First-principles data

| Crystal | Symmetry | Case | Theory | Result | measured |
|---|---|---|---|---|---|
| copper indium gallium selenide (Cu₂InGaSe₄) | I4̄ | +1% uniaxial strain along [110] | GGA-PBEsol | lowest zone-center optical phonon frequency (negative if imaginary) 58.76 1/cm | - |
| Ge1 Li2 Mg1 Te4 | I4̄ | +1% biaxial strain in the (001) plane | GGA-PBEsol | lowest zone-center optical phonon frequency (negative if imaginary) 35.91 1/cm; ε∞ (isotropic average) 7.117; directionally averaged long-wavelength refractive index 2.668 | - |
| barium calcium telluride (Ba₄CaTe₅) | R3̄m | - | PET-OMat-S (machine-learned potential) | lowest zone-center optical phonon frequency (negative if imaginary) 33.22 1/cm; direction-averaged lattice contribution to the thermal conductivity at 300 K 2.546 W/mK; κph(300 K) perpendicular to the c axis 2.509 W/mK; c-axis κ_lat at 300 K 2.619 W/mK; directionally averaged lattice thermal conductivity at 300 K without isotope scattering 2.580 W/mK | - |
| hafnium titanium germanide (HfTiGe) | I4/mmm | - | HSE | lowest zone-center optical phonon frequency (negative if imaginary) 94.88 1/cm | - |
| As4 Ga5 Sb1 | R3m | at 6 GPa | GGA-PBEsol | lowest zone-center optical phonon frequency (negative if imaginary) 32.90 1/cm | - |
| Te | P3₁21 | at 1.5 GPa | LDA | lowest zone-center optical phonon frequency (negative if imaginary) 78.11 1/cm | - |
| AlGaO2Cl2 | Pmm2 | on the lattice of AlInO2Cl2 | rVV10 | lowest zone-center optical phonon frequency (negative if imaginary) 89.99 1/cm | - |
| Cu2CdPbS2Se2 | Fmm2 | - | PET-OMat-S (machine-learned potential) | lowest zone-center optical phonon frequency (negative if imaginary) 52.68 1/cm | - |
| Mg2Zn3Te5 | I-4m2 | - | MACE-MPA-0 (machine-learned potential) | lowest zone-center optical phonon frequency (negative if imaginary) 33.73 1/cm | - |
| As1 Ga5 In1 P5 | P3m1 | - | PET-OMat-S+D3(BJ) (machine-learned potential) | lowest zone-center optical phonon frequency (negative if imaginary) 38.37 1/cm; direction-averaged lattice contribution to the thermal conductivity at 300 K 25.41 W/mK; κph(300 K) perpendicular to the c axis 29.05 W/mK; c-axis κ_lat at 300 K 18.13 W/mK; directionally averaged lattice thermal conductivity at 300 K without isotope scattering 26.30 W/mK | - |
| zinc antimonide (Zn₂Sb) | P6₃/mmc | - | LDA | lowest zone-center optical phonon frequency (negative if imaginary) 35.98 1/cm | - |
| intermetallic Rh₃AgGa₂ | P2/m | - | r²SCAN | lowest zone-center optical phonon frequency (negative if imaginary) 46.26 1/cm | - |
| silver lanthanum oxide (AgLaO₂) | P6₃/mmc | - | r2SCAN+D4 | lowest zone-center optical phonon frequency (negative if imaginary) -48.06 1/cm; ε∞ (isotropic average) 5.197; directionally averaged long-wavelength refractive index 2.280; Δn (ne − no) -0.106 | - |
| Ta6Te3S | Amm2 | -1% uniaxial strain along [010] | r2SCAN+D3(BJ) | lowest zone-center optical phonon frequency (negative if imaginary) 40.86 1/cm | - |
| magnesium silver chloride (MgAgCl₃) | R3̄ | - | r²SCAN | lowest zone-center optical phonon frequency (negative if imaginary) 39.18 1/cm; ε∞ (isotropic average) 3.262; directionally averaged long-wavelength refractive index 1.806; Δn (ne − no) -0.007 | - |
| Al4 As5 Ga4 P3 | Cm | on the lattice of In4Al4P3As5 | GGA-PBEsol | lowest zone-center optical phonon frequency (negative if imaginary) 59.70 1/cm | - |
| stannite Cu₂HgSnSe₄ | - | - | PET-OMat-S (machine-learned potential) | lowest zone-center optical phonon frequency (negative if imaginary) 36.62 1/cm | - |
| Si | Ia-3 | at 4 GPa | GFN1-xTB (tight binding) | lowest zone-center optical phonon frequency (negative if imaginary) 133.7 1/cm | - |
| O1 P1 Y1 Zn1 | R3̄m | +6.75% shear strain between [1-100] and [11-20] | PET-MAD-S 1.6+D3(BJ) (machine-learned potential) | lowest zone-center optical phonon frequency (negative if imaginary) 86.68 1/cm | - |
| Br1 Ca2 Cl1 H2 O2 | P3m1 | on the lattice of Pb2H2O2ClBr | r²SCAN | lowest zone-center optical phonon frequency (negative if imaginary) 49.61 1/cm; ε∞ (isotropic average) 2.709; directionally averaged long-wavelength refractive index 1.646; Δn (ne − no) -0.021 | - |
| ScInAl2N4 | P-4m2 | - | r²SCAN | lowest zone-center optical phonon frequency (negative if imaginary) 120.4 1/cm; direction-averaged lattice contribution to the thermal conductivity at 300 K 63.79 W/mK; κph(300 K) perpendicular to the c axis 82.45 W/mK; c-axis κ_lat at 300 K 26.47 W/mK; directionally averaged lattice thermal conductivity at 300 K without isotope scattering 64.02 W/mK | - |
| C1 Si1 Y3 | Pm3̄m | - | r²SCAN | lowest zone-center optical phonon frequency (negative if imaginary) 121.1 1/cm | - |
| Al1 As2 Bi2 In3 | Fmm2 | - | PET-OMAD-S (machine-learned potential) | lowest zone-center optical phonon frequency (negative if imaginary) 34.36 1/cm | - |
| intermetallic Pd₃CuNi₂In₆ | R3̄ | - | HSE | lowest zone-center optical phonon frequency (negative if imaginary) 41.25 1/cm | - |
| PbSnO3 | R-3 | at 3 GPa | r²SCAN | lowest zone-center optical phonon frequency (negative if imaginary) 93.59 1/cm; ε∞ (isotropic average) 4.679; directionally averaged long-wavelength refractive index 2.163; Δn (ne − no) -0.061 | - |
| Lu2Si2O7 | Fd-3m | - | r²SCAN | lowest zone-center optical phonon frequency (negative if imaginary) 43.44 1/cm; ε∞ (isotropic average) 3.817; directionally averaged long-wavelength refractive index 1.954; Δn (ne − no) 0.000 | Lu2Si2O7 (C2/m): refractive index = 1.74 (Ce-doped) |
| barium molybdenum oxide (Ba₃MoO₆) | C2/m | - | GGA-PBEsol | lowest zone-center optical phonon frequency (negative if imaginary) 56.92 1/cm; ε∞ (isotropic average) 4.955; directionally averaged long-wavelength refractive index 2.226 | - |
| barium strontium magnesium oxide (BaSr₂Mg₂O₅) | C2/m | - | rigid-ion Morse (force field) | lowest zone-center optical phonon frequency (negative if imaginary) -178.2 1/cm | - |
| dhcp Pd | - | - | HSE | lowest zone-center optical phonon frequency (negative if imaginary) 16.51 1/cm | - |
| Ag1 Al4 Au4 Sr2 Zn1 | C2/m | - | r²SCAN | lowest zone-center optical phonon frequency (negative if imaginary) 46.30 1/cm | - |
| Ba3HfZrTiO9 | P3m1 | +1% biaxial strain in the (0001) plane | HSE | lowest zone-center optical phonon frequency (negative if imaginary) 83.47 1/cm | - |
| zinc antimonide (Zn₇Sb) | P6̄m2 | - | MACE-MPA-0 (machine-learned potential) | lowest zone-center optical phonon frequency (negative if imaginary) -30.32 1/cm | - |